DFT results

| crystal | symmetry | system | functional | remark | result |
|---|---|---|---|---|---|
| Co2Pt2Ni4SiGe3 | I4mm | - | r2SCAN | - | atomic volume 13 Å³/atom |
| HfMoSb4 | Cm | (010) face, 5.4 Å thick film | HSE06 | - | calculated band-gap energy 0.0 eV |
| La4SbSe3 | I4/mmm | substitutional Sn on the Sb site, 1 in every 5 substituted | r2SCAN | - | mean density of states in a window of roughly ±0.4 eV centred on EF 0.543 states/eV per atom |
| Ga3Al4P2As5 | I-4m2 | neutral antisite P on the Ga sublattice (next to 2 As and 2 P), 28-atom supercell, referenced to the pure elements | HSE06 | doubtful: it includes the strain energy of another functional's geometry | ΔEf 3.1 eV |
| Ca6AuSb2 | P-62m | (10-10) face, 14.2 Å thick film | r2SCAN | - | surface energy per unit area 0.6 J m-2 |
| V6PdAl | Pm-3 | - | r2SCAN | - | a 4.776 Å |
| FeCoSi | P-62m | (10-10) surface, 10.1 Å film | HSE06 | doubtful: the run may have ended in a false, metastable or unconverged electronic or spin state | E_vac − EF 4.3 eV |
| ZrSn3S8 | P3m1 | substitutional P on the S site (site 4 of 8), 1 in every 24 substituted | RS-DDH | - | calculated largest energy gap near the Fermi level 1.174 eV; calculated energy gap between occupied and unoccupied states 1.174 eV; net spin magnetization integrated over the cell 1 μ_B; highest spin magnetic moment among all atomic sites 0.300 μ_B |
| Cs2BaCd2Se4 | C2/m | (010) face, 8.9 Å thick film | HISS+SOC | doubtful: it includes the strain energy of another functional's geometry | surface energy per unit area 0.4 J m-2 |
| Ti4C2SbP | P-6m2 | substitutional Pb on the Sb site, 1 in every 4 substituted | LDA | - | mean density of states in a window of roughly ±0.4 eV centred on EF 0.474 states/eV per atom |
| RhCu5 | R32 | (10-10) surface, 7.6 Å film | HSE06 | doubtful: it includes the strain energy of another functional's geometry | surface energy per unit area 1.7 J m-2 |
| L10 VRh | - | (110) face, 3.8 Å thick film | r2SCAN | - | E_vac − EF 4.5 eV |
| SrRhGe2Si | I4mm | neutral vacant Si site, 45-atom supercell | r2SCAN | - | mean density of states in a window of roughly ±0.4 eV centred on EF 0.363 states/eV per atom |
| WMo2O8 | P-3m1 | isolated sheet, layer number N = 1 | HSE06 | - | mean density of states in a window of roughly ±0.2 eV centred on EF 0.201 states/eV per atom |
| GdPd2Ga3 | P6/mmm | - | SOGGA | - | magnetic moment per atom 1.2 Bohr magnetons per atom |
| Hf2FeIr | Fm-3m | Co substituting for Fe, 1 in 8 | PET-OMat-S (machine-learned potential) | - | energy of substitution -0.1 eV |
| Nb2W3Mo2 | R-3m | neutral antisite W on the Nb sublattice, 28-atom supercell, referenced to the pure elements | SevenNet-0 (machine-learned potential) | - | ΔEf 0.5 eV |
| Fe5Sn | P-3m1 | (10-10) face, 10.6 Å thick film | LDA | - | mean density of states in a window of roughly ±0.2 eV centred on EF 0.938 states/eV per atom; spin polarisation in the vicinity of the Fermi level -36.42 %; highest spin magnetic moment among all atomic sites 2.488 μ_B |
| Heusler Co2MnGa | - | neutral vacant Co site, 32-atom supercell | PBEsol | - | mean density of states in a window of roughly ±0.4 eV centred on EF 0.828 states/eV per atom; spin polarisation in the vicinity of the Fermi level 49.15 %; highest spin magnetic moment among all atomic sites 2.708 μ_B |
| SrNiAl2 | R3m | - | PBEsol | - | mean density of states in a window of roughly ±0.2 eV centred on EF 0.642 states/eV per atom; average Fermi velocity 4.169 10⁵ m/s; isotropic shear modulus μ (Hill approximation) 34.26 GPa; modulus of elasticity (Hill average) 86.10 GPa; elastic stiffness coefficient c11 139.0 GPa; elastic stiffness coefficient c12 42.31 GPa |
| VCo3Si5 | I-4m2 | substitutional Pd on the Co site (next to 8 Si), 1 in every 12 substituted | r2SCAN | - | energy of substitution 0.1 eV |
| Zr4WZn3 | P4/mmm | - | MACE-MPA-0 (machine-learned potential) | - | elastic stiffness coefficient c44 67.91 GPa; Voigt-Reuss-Hill Poisson ratio ν_VRH 0.294; polycrystalline longitudinal elastic wave velocity vl 4.784 km/s; vt (polycrystal) 2.586 km/s; Debye temperature (elastic) 323.7 K |
| BaZn2Al2Ga3 | Cm | - | PET-MAD-S 1.6 (machine-learned potential) | - | isotropic shear modulus μ (Hill approximation) 29.36 GPa; modulus of elasticity (Hill average) 75.07 GPa; highest phonon frequency at q = 0 for the cell used in the calculation 331.4 cm-1; ΔE_mix vs. Immm BaZn2Al5 and Immm BaZn2Ga5 -6.407 meV/atom; Voigt-Reuss-Hill Poisson ratio ν_VRH 0.278; polycrystalline longitudinal elastic wave velocity vl 4.160 km/s |
| MgZr4InC2 | P-6m2 | neutral vacant In site, 32-atom supercell, referenced to the pure elements | LDA | doubtful: it includes the strain energy of another functional's geometry | ΔEf 2.8 eV |